Relaxed structures from a DFT study of C on In's site at the In core of the 90° Shockley partial in InP (F-43m)

They can include metastable forms and reference structures, such as a clean host or a free molecule. Learned potentials proposed many of the starting structures, and made any amorphous part.

The defect in the dipole's cell (CIn287P288, charge +2, net moment 1 μB), relaxed in r2SCAN:
576
Lattice="20.4103 -20.5032 0.021 22.9027 20.5032 -0.0398 0 0 16.707" pbc="T T T"
P 11.416 -10.657 0.026
P 18.671 -10.668 0.007
In 21.087 -9.821 0.005
P 21.134 -7.26 0.007
P 28.305 -7.291 0.002
In 23.546 -6.403 0.003
In 30.699 -6.439 0.025
In 8.979 -6.309 0.02
P 30.778 -3.873 0.011
P 37.689 -3.927 -0.001
P 23.692 -3.841 -0.002
P 8.905 -3.724 0.006
In 3.953 -2.973 0.011
In 18.921 -2.987 -0.002
P 36.88 2.943 -0.008
P 22.077 2.993 -0.007
P 15.033 3.097 0.041
In 17.404 3.923 0.012
In 24.499 3.87 -0.011
P 24.607 6.427 -0.003
P 31.886 6.364 0.041
P 17.443 6.455 0.015
In 12.655 7.241 -0.011
In 19.839 7.295 -0.001
In 27.03 7.278 0.002
In 34.308 7.259 -0.004
P 12.645 9.776 -0.009
P 19.839 9.841 0.007
P 27.065 9.843 -0.004
In 15.037 10.625 0.038
In 22.237 10.702 -0.008
In 29.485 10.711 0.009
P 22.181 13.258 -0.014
P 29.467 13.285 -0.013
In 17.386 14.028 -0.002
In 24.585 14.112 -0.019
In 19.634 17.499 -0.032
In 31.87 3.784 0.114
P 15.001 13.171 0.09
In 14.556 0.601 0.238
In 33.181 -3.087 0.289
P 33.93 -0.614 0.901
In 12.068 0.627 1.489
P 36.004 -0.624 1.741
P 12.735 -3.671 1.92
In 12.662 -6.266 2.028
P 30.046 -0.501 2.008
In 25.393 0.442 1.99
In 40.862 0.46 2.023
In 9.08 7.244 2.019
In 23.22 17.52 2.048
P 22.866 20.07 2.01
P 17.628 -17.493 2.085
In 20.04 -16.64 2.084
P 19.913 -14.085 2.092
P 27.082 -14.044 2.067
In 15.028 -13.25 2.1
In 22.32 -13.237 2.087
P 15.029 -10.665 2.097
P 22.284 -10.68 2.091
P 29.458 -10.714 2.072
In 31.858 -9.902 2.091
In 10.213 -9.751 2.115
In 17.46 -9.814 2.098
In 24.685 -9.826 2.086
P 31.843 -7.367 2.094
P 24.718 -7.271 2.09
P 10.231 -7.157 2.104
P 17.508 -7.244 2.1
In 19.94 -6.404 2.096
In 27.121 -6.434 2.084
P 27.223 -3.874 2.078
P 5.234 -3.802 2.101
P 20.092 -3.84 2.098
In 36.511 -3.136 2.101
In 22.523 -2.971 2.083
In 29.619 -3.043 2.095
In 7.654 -2.903 2.132
In 15.267 -2.931 2.071
P 15.926 -0.452 2.12
P 22.947 -0.43 2.051
In 4.812 0.438 2.085
In 18.293 0.438 2.112
P 4.385 2.977 2.068
P 11.444 3.044 2.085
P 18.522 2.989 2.093
P 25.715 2.99 2.063
In 35.546 3.728 2.08
In 28.17 3.827 2.073
In 6.725 3.926 2.055
In 20.917 3.865 2.089
In 13.798 3.967 2.083
P 35.509 6.327 2.071
P 21.01 6.419 2.088
P 28.247 6.396 2.083
P 13.85 6.49 2.097
In 30.679 7.246 2.132
In 16.255 7.28 2.106
In 23.414 7.289 2.086
P 16.248 9.819 2.121
P 23.44 9.848 2.082
P 30.707 9.832 2.096
In 18.639 10.674 2.098
In 25.851 10.707 2.082
P 18.584 13.224 2.096
P 25.817 13.27 2.07
In 20.97 14.095 2.077
In 28.232 14.137 2.076
P 20.835 16.651 2.057
In 34.222 -6.538 2.224
P 7.292 -0.357 2.153
P 33.036 2.886 2.251
P 34.163 -4 2.41
In 32.35 0.417 2.651
P 12.331 -0.437 3.834
P 39.576 -0.425 4.043
In 28.825 0.425 4.041
In 37.092 0.437 3.987
In 11.626 -2.897 4.103
P 3.551 -0.442 4.123
P 26.438 -0.448 4.135
In 1.14 0.441 4.125
P 14.943 2.979 4.133
P 36.855 2.981 4.148
P 7.874 3.131 4.147
In 39.292 3.859 4.13
P 10.264 6.492 4.136
P 24.439 16.656 4.137
In 19.635 17.537 4.131
P 21.222 -17.514 4.176
In 23.615 -16.653 4.179
P 16.273 -14.08 4.188
P 23.507 -14.101 4.178
In 18.697 -13.234 4.182
In 25.896 -13.238 4.176
P 11.418 -10.668 4.194
P 18.671 -10.67 4.187
P 25.855 -10.693 4.177
In 28.256 -9.883 4.163
In 21.089 -9.827 4.183
In 13.826 -9.747 4.177
P 21.131 -7.265 4.185
P 28.251 -7.342 4.173
P 13.847 -7.155 4.157
In 30.66 -6.593 4.188
In 16.305 -6.366 4.189
In 23.543 -6.41 4.18
In 9.023 -6.239 4.196
P 30.64 -4.071 4.167
P 23.676 -3.85 4.176
P 37.701 -3.894 4.204
P 16.429 -3.802 4.195
P 9.058 -3.628 4.194
In 3.939 -2.986 4.178
In 18.899 -2.968 4.183
In 26.089 -2.999 4.168
P 19.386 -0.439 4.224
In 14.723 0.415 4.176
In 21.814 0.441 4.174
P 29.357 2.945 4.185
P 22.101 2.991 4.167
In 17.332 3.849 4.169
In 24.519 3.861 4.157
In 10.263 3.963 4.163
P 17.419 6.401 4.187
P 24.621 6.423 4.166
P 31.88 6.356 4.243
In 34.309 7.245 4.164
In 12.659 7.308 4.179
In 19.816 7.263 4.176
In 27.041 7.284 4.167
P 12.644 9.84 4.18
P 19.832 9.816 4.179
P 27.08 9.854 4.165
In 15.053 10.629 4.215
In 22.228 10.686 4.172
In 29.501 10.734 4.176
P 22.175 13.243 4.163
P 29.505 13.318 4.159
In 17.393 14.055 4.189
In 24.577 14.1 4.156
In 8.318 0.615 4.314
In 31.852 3.775 4.333
P 15.026 13.164 4.267
In 32.924 -3.122 4.489
P 32.25 -0.633 5.129
In 10.802 0.597 5.552
P 30.171 -0.637 5.952
P 36.127 -0.492 6.133
In 40.822 0.445 6.138
In 29.583 -3.134 6.243
P 6.968 -0.437 6.23
P 11.447 3.015 6.207
In 13.825 3.881 6.211
In 20.914 3.852 6.25
In 28.132 3.854 6.247
P 13.843 6.427 6.245
In 9.056 7.297 6.226
P 25.798 13.244 6.243
In 20.97 14.102 6.247
In 28.21 14.102 6.239
P 20.829 16.66 6.222
In 23.216 17.528 6.219
P 22.857 20.081 6.173
P 17.602 -17.505 6.262
In 20.02 -16.652 6.267
P 19.905 -14.094 6.272
P 27.08 -14.058 6.278
In 15.064 -13.188 6.278
In 22.315 -13.248 6.273
P 22.281 -10.69 6.273
P 29.451 -10.671 6.267
P 15.033 -10.61 6.281
In 31.854 -9.865 6.292
In 10.212 -9.766 6.282
In 17.469 -9.797 6.275
In 24.683 -9.838 6.274
P 24.709 -7.284 6.271
P 31.844 -7.33 6.302
P 10.226 -7.177 6.278
P 17.509 -7.233 6.279
In 27.117 -6.474 6.275
In 19.942 -6.398 6.274
In 12.662 -6.292 6.28
P 27.192 -3.916 6.266
P 5.196 -3.846 6.258
P 20.084 -3.839 6.275
P 12.731 -3.702 6.295
In 22.518 -2.978 6.268
In 36.505 -3.04 6.276
In 7.603 -2.927 6.252
In 15.241 -2.935 6.305
P 22.94 -0.438 6.276
In 4.601 0.429 6.26
In 18.168 0.444 6.286
In 25.355 0.455 6.254
P 4.371 2.985 6.252
P 18.506 2.987 6.256
P 25.69 3 6.259
In 6.732 3.903 6.255
In 35.641 3.855 6.279
P 21.009 6.409 6.261
P 28.233 6.414 6.265
P 35.557 6.418 6.256
In 16.239 7.264 6.27
In 23.414 7.273 6.253
In 30.664 7.266 6.308
P 16.243 9.807 6.3
P 23.435 9.832 6.257
P 30.699 9.841 6.271
In 18.638 10.66 6.266
In 25.846 10.684 6.253
P 18.591 13.209 6.266
In 34.235 -6.52 6.369
P 15.717 -0.401 6.362
P 33.223 2.946 6.431
P 34.189 -3.978 6.486
In 33.845 0.468 6.82
P 10.472 -0.493 7.896
In 29.13 0.433 8.194
In 37.363 0.411 8.169
In 3.942 -2.987 8.345
In 26.105 -2.971 8.345
In 11.27 -2.914 8.301
P 26.642 -0.441 8.264
P 39.753 -0.444 8.274
In 1.102 0.432 8.342
In 8.126 0.424 8.3
In 21.754 0.444 8.346
P 36.879 2.944 8.347
P 7.936 2.988 8.306
P 29.394 2.975 8.313
P 15.043 3.147 8.32
In 10.271 3.946 8.26
In 17.424 3.938 8.342
In 24.493 3.864 8.346
In 39.29 3.867 8.324
P 10.259 6.468 8.308
In 12.661 7.276 8.322
In 34.308 7.263 8.349
P 12.65 9.807 8.342
P 27.05 9.825 8.349
In 22.239 10.7 8.345
P 29.432 13.243 8.337
P 22.176 13.256 8.338
In 24.579 14.104 8.33
P 24.439 16.66 8.308
In 19.637 17.502 8.32
P 21.223 -17.516 8.357
In 23.619 -16.656 8.366
P 16.276 -14.074 8.363
P 23.519 -14.1 8.364
In 18.699 -13.229 8.362
In 25.908 -13.222 8.372
P 11.414 -10.652 8.379
P 18.671 -10.666 8.363
P 25.881 -10.673 8.366
In 28.29 -9.856 8.379
In 21.088 -9.821 8.359
In 13.822 -9.736 8.383
P 21.134 -7.26 8.36
P 28.309 -7.297 8.37
P 13.844 -7.14 8.4
In 8.939 -6.376 8.364
In 16.307 -6.374 8.373
In 23.547 -6.403 8.358
In 30.702 -6.442 8.386
P 30.78 -3.875 8.367
P 37.692 -3.921 8.352
P 8.848 -3.82 8.351
P 16.434 -3.81 8.394
P 23.693 -3.841 8.352
In 18.901 -2.984 8.373
P 3.53 -0.444 8.388
P 19.33 -0.445 8.367
P 22.068 2.99 8.352
P 24.599 6.419 8.351
P 31.886 6.365 8.393
P 17.453 6.469 8.358
In 19.849 7.3 8.35
In 27.021 7.264 8.356
P 19.842 9.845 8.359
In 15.045 10.642 8.386
In 29.469 10.679 8.362
P 15.005 13.186 8.443
In 17.391 14.036 8.35
In 14.704 0.633 8.455
In 31.871 3.784 8.467
In 33.182 -3.087 8.644
In 12.079 0.828 9.233
P 33.933 -0.614 9.254
P 36.007 -0.626 10.095
In 25.39 0.442 10.346
P 11.453 3.037 10.324
In 13.791 3.994 10.346
P 17.624 -17.498 10.442
In 20.034 -16.643 10.446
P 19.911 -14.089 10.447
P 27.104 -14.11 10.446
In 22.316 -13.238 10.445
P 22.284 -10.682 10.445
In 24.685 -9.825 10.448
P 24.721 -7.271 10.444
In 27.123 -6.436 10.446
P 27.227 -3.876 10.433
P 5.181 -3.841 10.445
In 22.526 -2.972 10.436
P 30.051 -0.503 10.361
P 22.941 -0.43 10.417
In 40.85 0.455 10.39
P 4.414 2.97 10.425
P 25.711 2.989 10.419
In 35.545 3.729 10.435
In 6.792 3.846 10.404
In 28.168 3.824 10.427
In 20.905 3.861 10.445
P 35.507 6.33 10.425
P 20.999 6.415 10.446
P 28.245 6.392 10.437
P 13.845 6.507 10.433
In 9.098 7.196 10.45
In 16.255 7.287 10.442
In 23.406 7.279 10.441
P 23.428 9.837 10.438
In 18.637 10.675 10.449
In 25.839 10.689 10.436
P 18.582 13.223 10.449
P 25.793 13.249 10.424
In 20.968 14.092 10.431
In 28.206 14.103 10.426
P 20.833 16.648 10.411
In 23.218 17.514 10.4
P 22.85 20.063 10.393
In 15.025 -13.247 10.453
P 29.465 -10.753 10.463
P 15.028 -10.661 10.453
In 31.858 -9.919 10.457
In 10.215 -9.753 10.471
In 17.46 -9.815 10.453
P 31.843 -7.38 10.456
P 10.218 -7.159 10.459
P 17.51 -7.245 10.459
In 19.942 -6.406 10.451
In 12.612 -6.153 10.464
P 20.096 -3.843 10.453
P 12.603 -3.494 10.485
In 36.511 -3.141 10.457
In 7.596 -2.974 10.453
In 29.622 -3.045 10.45
In 15.184 -2.941 10.462
P 7.22 -0.43 10.497
P 15.816 -0.433 10.489
In 4.762 0.423 10.457
In 18.253 0.449 10.478
P 18.493 2.999 10.452
In 30.679 7.243 10.486
P 16.244 9.824 10.471
P 30.706 9.826 10.451
In 34.221 -6.544 10.581
P 33.035 2.887 10.605
P 34.163 -4.005 10.765
In 32.354 0.417 11.005
In 37.084 0.433 12.344
P 39.566 -0.434 12.407
In 28.831 0.427 12.393
P 21.235 -17.517 12.53
In 23.631 -16.658 12.527
P 16.272 -14.09 12.534
P 23.507 -14.107 12.531
In 25.899 -13.256 12.524
In 18.694 -13.239 12.533
P 18.673 -10.678 12.535
P 25.857 -10.708 12.531
In 28.259 -9.897 12.534
In 21.088 -9.83 12.533
In 13.823 -9.741 12.528
P 28.252 -7.354 12.534
P 21.138 -7.271 12.533
P 13.847 -7.141 12.512
In 30.659 -6.601 12.546
In 16.308 -6.361 12.543
In 23.545 -6.407 12.529
In 8.984 -6.293 12.547
P 30.64 -4.077 12.522
P 23.684 -3.85 12.524
P 16.429 -3.79 12.541
P 8.935 -3.706 12.548
In 3.928 -3.001 12.533
In 18.904 -2.97 12.533
In 26.093 -2.994 12.518
P 3.557 -0.455 12.513
P 26.445 -0.446 12.485
In 1.143 0.436 12.5
In 21.787 0.44 12.529
P 29.359 2.947 12.539
P 7.941 2.967 12.507
P 22.085 2.988 12.524
P 36.851 2.977 12.503
P 14.899 3.127 12.491
In 10.347 3.693 12.539
In 17.352 3.9 12.535
In 24.509 3.854 12.511
In 39.288 3.851 12.483
P 10.304 6.279 12.524
P 17.407 6.435 12.543
P 24.613 6.415 12.521
In 12.647 7.244 12.547
In 34.309 7.247 12.52
In 19.816 7.273 12.535
In 27.033 7.273 12.522
P 12.635 9.783 12.542
P 19.825 9.82 12.535
P 27.067 9.84 12.52
In 22.224 10.685 12.529
In 29.486 10.712 12.53
P 22.169 13.24 12.52
P 29.471 13.288 12.514
In 17.385 14.04 12.545
In 24.571 14.093 12.513
P 24.429 16.649 12.494
In 19.632 17.528 12.487
P 11.416 -10.663 12.554
P 37.698 -3.906 12.559
P 19.339 -0.432 12.588
In 8.48 0.456 12.553
In 14.939 0.641 12.567
P 31.88 6.358 12.599
In 15.04 10.6 12.573
P 15.018 13.14 12.623
In 11.322 -2.612 12.672
In 31.853 3.777 12.687
In 32.924 -3.127 12.844
P 11.095 0.032 12.965
P 32.251 -0.637 13.483
P 30.172 -0.637 14.304
P 36.121 -0.5 14.488
In 40.821 0.441 14.496
P 22.856 20.074 14.537
P 17.604 -17.508 14.613
In 20.023 -16.655 14.616
P 19.901 -14.098 14.623
P 27.099 -14.087 14.609
In 15.068 -13.204 14.623
In 22.308 -13.249 14.62
P 22.276 -10.691 14.623
P 29.463 -10.735 14.615
P 15.044 -10.632 14.611
In 31.852 -9.89 14.647
In 10.214 -9.759 14.644
In 17.475 -9.806 14.621
In 24.675 -9.835 14.614
P 24.706 -7.282 14.62
P 10.221 -7.165 14.635
P 17.525 -7.243 14.616
In 27.111 -6.465 14.622
In 19.953 -6.404 14.619
In 12.648 -6.269 14.613
P 27.19 -3.91 14.618
P 5.177 -3.845 14.626
P 20.101 -3.846 14.613
P 12.725 -3.661 14.581
In 29.582 -3.132 14.595
In 7.579 -2.957 14.62
In 22.529 -2.979 14.614
In 36.502 -3.048 14.63
In 15.236 -2.917 14.635
P 7.149 -0.428 14.554
P 22.945 -0.439 14.613
In 4.727 0.436 14.578
In 25.359 0.458 14.599
P 4.406 2.982 14.591
P 18.482 2.989 14.617
P 25.692 3.001 14.609
In 6.777 3.873 14.582
In 20.902 3.85 14.609
In 28.133 3.856 14.6
In 35.639 3.852 14.632
P 13.79 6.316 14.621
P 21.001 6.408 14.617
P 28.235 6.416 14.619
P 35.556 6.415 14.609
In 9.094 7.218 14.57
In 16.191 7.208 14.644
In 23.41 7.271 14.61
P 23.433 9.831 14.613
P 30.7 9.846 14.627
In 18.615 10.635 14.625
In 25.845 10.684 14.61
P 18.581 13.189 14.623
P 25.798 13.245 14.601
In 20.961 14.091 14.604
In 28.21 14.102 14.602
P 20.827 16.652 14.579
In 23.215 17.523 14.579
P 31.842 -7.352 14.657
In 34.231 -6.533 14.724
In 18.122 0.447 14.664
C 11.141 0.72 14.656
P 11.382 2.55 14.664
In 13.763 3.742 14.678
In 30.665 7.27 14.665
P 16.219 9.762 14.659
P 34.186 -3.99 14.841
P 15.601 -0.361 14.763
P 33.221 2.944 14.785
In 33.842 0.467 15.175
P 10.68 -0.192 16.165
In 11.325 -2.796 16.55
In 29.13 0.434 16.545
In 37.359 0.409 16.52
P 26.642 -0.439 16.612
P 39.747 -0.448 16.627
In 8.219 0.495 16.648
P 10.28 6.357 16.647
P 21.233 -17.517 16.7
In 23.628 -16.656 16.701
P 16.276 -14.077 16.715
P 23.516 -14.1 16.704
In 18.698 -13.23 16.714
In 25.9 -13.213 16.685
P 25.876 -10.665 16.699
In 13.836 -9.776 16.708
In 28.285 -9.848 16.696
P 13.878 -7.195 16.678
In 16.325 -6.382 16.703
P 16.464 -3.82 16.694
In 26.103 -2.968 16.698
P 3.605 -0.423 16.7
P 19.351 -0.449 16.694
In 1.152 0.434 16.674
In 21.768 0.446 16.679
P 7.901 3.024 16.688
P 29.394 2.976 16.666
In 10.294 3.804 16.691
In 39.292 3.865 16.675
P 24.45 16.67 16.67
